Calculated properties

formula  symmetry  system  functional  result  expt.
TaC  -  (110)-oriented film, approx. thickness 8 Å, Ti instead of the outermost Ta  DFT (PBEsol)  electronic DOS in a window of about ±0.2 eV centered on the Fermi energy 0.354 states/eV per atom  -
PtNiGeSi  Pmc21  (010) surface, 11.8 Å film  DFT-LDA  electronic DOS in a window of about ±0.2 eV centered on the Fermi energy 0.469 states/eV per atom  -
Ta2AsP  Imm2  (100) surface, 6.7 Å film  DFT (PBE)  electronic DOS in a window of about ±0.2 eV centered on the Fermi energy 0.457 states/eV per atom  -
HfZr2CN2  Imm2  (010) surface, 4.6 Å film  DFT (PBEsol)  electronic DOS in a window of about ±0.2 eV centered on the Fermi energy 0.468 states/eV per atom  -
TiMo  Cmmm  (100) surface, 7.9 Å film  DFT (PBE)  electronic DOS in a window of about ±0.2 eV centered on the Fermi energy 1.302 states/eV per atom  -
HfTe2  P-3m1  -  DFT-LDA  electronic DOS in a window of about ±0.2 eV centered on the Fermi energy 0.309 states/eV per atom; Fermi-surface average of v$_F$ 5.608 10⁵ m/s  -
fluorite-type CoSi2  Fm-3m  (111) surface, 18.6 Å film  DFT (PBE)  electronic DOS in a window of about ±0.2 eV centered on the Fermi energy 0.484 states/eV per atom  -
ZrTiSi4  F222  (110) surface, 6.4 Å film  DFT (PBEsol)  electronic DOS in a window of about ±0.2 eV centered on the Fermi energy 0.552 states/eV per atom  -
TaS$_2$  #166  nanosheet, 2L  PBE+D3(BJ)  electronic DOS in a window of about ±0.2 eV centered on the Fermi energy 0.483 states/eV per atom  -
Pt2Mo-type MoNi$_2$  #71  (001)-oriented surface, d$_{slab}$ = 11.4 Å  DFT (PBE)  electronic DOS in a window of about ±0.2 eV centered on the Fermi energy 1.050 states/eV per atom  -
Fe$_2$CoNi  #123  (110)-oriented surface, d$_{slab}$ = 8.2 Å  revPBE  electronic DOS in a window of about ±0.2 eV centered on the Fermi energy 0.711 states/eV per atom; spin polarisation near the Fermi level -65.02 %; highest spin moment of any atom 3.026 μ_B  -
PtNiAl$_3$  #156  (11$\bar{2}$0)-oriented surface, d$_{slab}$ = 6.2 Å  DFT (PBE)  electronic DOS in a window of about ±0.2 eV centered on the Fermi energy 0.488 states/eV per atom  -
Ni3Ga  Pm-3m  (111) surface, 8.3 Å film  DFT (PBE)  electronic DOS in a window of about ±0.2 eV centered on the Fermi energy 0.986 states/eV per atom; spin polarisation near the Fermi level -45.60 %; highest spin moment of any atom 0.305 μ_B  -
L10 PdZn  P4/mmm  (101) surface, 4.4 Å film  DFT (PBE)  electronic DOS in a window of about ±0.2 eV centered on the Fermi energy 0.322 states/eV per atom  -
MgCuAl$_2$  -  (001)-oriented film, ~14 Å thick  DFT (PBE)  electronic DOS in a window of about ±0.2 eV centered on the Fermi energy 0.357 states/eV per atom  -
tistarite (Ti$_2$O$_3$)  -  (0001)-oriented surface, d$_{slab}$ = 9.3 Å  r2SCAN meta-GGA  electronic DOS in a window of about ±0.2 eV centered on the Fermi energy 0.997 states/eV per atom  -
BaPb  Cmcm  -  PW91  electronic DOS in a window of about ±0.2 eV centered on the Fermi energy 0.430 states/eV per atom  -
CuZnS$_2$  #156  (11$\bar{2}$0)-oriented surface, d$_{slab}$ = 3.7 Å  DFT (PBEsol)  electronic DOS in a window of about ±0.2 eV centered on the Fermi energy 0.527 states/eV per atom  -
BN  -  (110)-oriented film, approx. thickness 8 Å, In instead of the outermost B  DFT (PBE)  electronic DOS in a window of about ±0.2 eV centered on the Fermi energy 0.259 states/eV per atom  -
CSi$_2$  #164  -  DFT (PBEsol)  electronic DOS in a window of about ±0.2 eV centered on the Fermi energy 0.221 states/eV per atom  -
ZnSiS$_3$  #160  nanosheet, 3L  optB88-vdW  electronic DOS in a window of about ±0.2 eV centered on the Fermi energy 0.255 states/eV per atom  -
ScIn$_3$  -  (111)-oriented film, approx. thickness 13 Å, Mg instead of the outermost In  DFT (PBE)  electronic DOS in a window of about ±0.2 eV centered on the Fermi energy 0.804 states/eV per atom  -
kagome FeGe  -  -  DFT-LDA  electronic DOS in a window of about ±0.2 eV centered on the Fermi energy 0.905 states/eV per atom; spin polarisation near the Fermi level -63.92 %; highest spin moment of any atom 1.246 μ_B  ordered moment 1.67 μB (hexagonal, for Fe, 4.2 K)
C49 HfGe$_2$  -  -  DFT (PBEsol)  electronic DOS in a window of about ±0.2 eV centered on the Fermi energy 0.266 states/eV per atom  -